Calculated properties

Within ωB97M-V//ωB97X-D3(BJ), removal of one neutral bromine atom from CCl2Br⁺ in vacuum to leave CCl2⁺ (remark: not checked against measurements) is found to have a dissociation energy at 0 K of 3.37 eV.

Within ωB97M-V//ωB97X-D3(BJ), the gas-phase dissociation Ga(SiCl3)Cl2⁻ → Ga(SiCl3)Cl + Cl⁻ (remark: not checked against measurements) is found to have a dissociation energy at 0 K of 2.68 eV.

the gas-phase dissociation CuF(OH)⁺ → Cu(OH)⁺ + F was studied in ωB97M-V//ωB97X-D3(BJ) (remark: not checked against measurements; a ground state's spin is unsure), where its dissociation energy at 0 K equals 1.94 eV.

the gas-phase dissociation TiF4(OH2)⁻ (in loosely held pieces) → TiF3(OH2)⁻ (as loosely held pieces) + F was studied in ωB97M-V//ωB97X-D3(BJ) (remark: not checked against measurements; a ground state's spin is unsure), where its dissociation energy at 0 K equals 6.35 eV.

the dissociation of IrOI2⁻ into IrOI⁻ and I in the gas phase was studied in ωB97M-V//ωB97X-D3(BJ) (remark: not checked against measurements; includes a large, rough spin-orbit shift; a ground state's spin is unsure), where its dissociation energy at 0 K equals 2.38 eV.

the gas-phase dissociation HfF(NMe2)3⁺ → HfF(NMe2)2 + NMe2⁺ was studied in ωB97M-V//ωB97X-D3(BJ) (remark: not checked against measurements; a ground state's spin is unsure; the ion is taken intact, though it has a lower isomer), where its dissociation energy at 0 K equals 5.61 eV.

Within ωB97M-V//ωB97X-D3(BJ), the gas-phase dissociation BH(AsH3)⁻ (rearranged) → BH⁻ + AsH3 (remark: not checked against measurements) is found to have a dissociation energy at 0 K of 3.90 eV.

Within ωB97M-V//ωB97X-D3(BJ), the gas-phase dissociation TiCp(OH)3⁺ → Ti(OH)3⁺ + Cp (remark: not checked against measurements) is found to have a dissociation energy at 0 K of 1.96 eV.

Within ωB97M-V//ωB97X-D3(BJ), the gas-phase dissociation ZnEt2(AsH3)⁻ → ZnEt(AsH3) + C2H5⁻ (remark: not checked against measurements; the ion is at best metastable) is found to have a dissociation energy at 0 K of 2.82 eV.

the gas-phase dissociation of the weakly bound complex TiF4(OH2)⁻ into TiF3(OH2) and F⁻ was studied in ωB97M-V//ωB97X-D3(BJ) (remark: not checked against measurements), where its dissociation energy at 0 K equals 3.74 eV.

Within ωB97M-V//ωB97X-D3(BJ), the gas-phase dissociation InMe2(GeH3)⁻ → InMe2 + GeH3⁻ (remark: not checked against measurements) is found to have a dissociation energy at 0 K of 1.69 eV.

the dissociation of ZrF4(NH3)⁻ into ZrF3(NH3) and F⁻ in the gas phase was studied in ωB97M-V//ωB97X-D3(BJ) (remark: not checked against measurements; the ion is at best metastable; a dipole-bound anion wouldn't show in this basis), where its dissociation energy at 0 K equals 3.36 eV.

loss of O⁺ from gas-phase ReOCl3⁺ leaving neutral ReCl3 was studied in ωB97M-V//ωB97X-D3(BJ) (remark: not checked against measurements), where its dissociation energy at 0 K equals 10.91 eV.

Within ωB97M-V//ωB97X-D3(BJ), the dissociation of TeCl(NH2)⁻ into Te(NH2) and Cl⁻ in the gas phase (remark: not checked against measurements) is found to have a dissociation energy at 0 K of 0.65 eV.

the gas-phase dissociation Si(iPr)Cl2⁻ → SiCl2 + iPr⁻ was studied in ωB97M-V//ωB97X-D3(BJ) (remark: not checked against measurements), where its dissociation energy at 0 K equals 4.24 eV.

the dissociation of TaCl2Br⁻ into TaClBr⁻ and Cl in the gas phase was studied in ωB97M-V//ωB97X-D3(BJ) (remark: not checked against measurements; a ground state's spin is unsure), where its dissociation energy at 0 K equals 4.60 eV.

Within ωB97M-V//ωB97X-D3(BJ), the gas-phase dissociation SnCl3(acac)⁺ → SnCl2(acac)⁺ + Cl (acac: acetylacetonato) (remark: not checked against measurements) is found to have a dissociation energy at 0 K of 1.17 eV.

the gas-phase dissociation BH3(CO)⁺ (rearranged) → BH3 + CO⁺ was studied in ωB97M-V//ωB97X-D3(BJ) (remark: not checked against measurements), where its dissociation energy at 0 K equals 4.72 eV.

Within ωB97M-V//ωB97X-D3(BJ), the gas-phase dissociation AlH(NiPr2)⁻ → Al(NiPr2) + H⁻ (remark: not checked against measurements) is found to have a dissociation energy at 0 K of 2.04 eV.

Within ωB97M-V//ωB97X-D3(BJ), the gas-phase dissociation BH2Ph⁺ → BHPh⁺ + H (remark: not checked against measurements) is found to have a dissociation energy at 0 K of 1.79 eV.

Within ωB97M-V//ωB97X-D3(BJ), the gas-phase dissociation GeMeF⁻ → GeF⁻ + CH3 (remark: not checked against measurements) is found to have a dissociation energy at 0 K of 2.46 eV.

the gas-phase dissociation IrCp(CO)(OH2)⁻ (in loosely held pieces) → Ir(CO)(OH2)⁻ + Cp was studied in ωB97M-V//ωB97X-D3(BJ) (remark: not checked against measurements), where its dissociation energy at 0 K equals 3.45 eV.

Within ωB97M-V//ωB97X-D3(BJ), the gas-phase dissociation SiH2ClBr⁺ → SiH2Br + Cl⁺ (remark: not checked against measurements) is found to have a dissociation energy at 0 K of 7.05 eV.

the gas-phase dissociation ZrCl3(NHMe)⁻ → ZrCl3⁻ + NHMe was studied in ωB97M-V//ωB97X-D3(BJ) (remark: not checked against measurements; a ground state's spin is unsure), where its dissociation energy at 0 K equals 3.65 eV.